Computed values

We ran HISS on H_i point defect near the interface of a-HfO2 on a-In2O3 (distance to interface 1 = 2.1 Å, in a-HfO2, CN(O) = 1 at q = +1, CN(Hf) = 2 and CN(In) = 1 at q = -1) (remark: one site in one model; shallow levels aren't counted) and found that its stable charge across the gap of amorphous In2O3 is 1 e.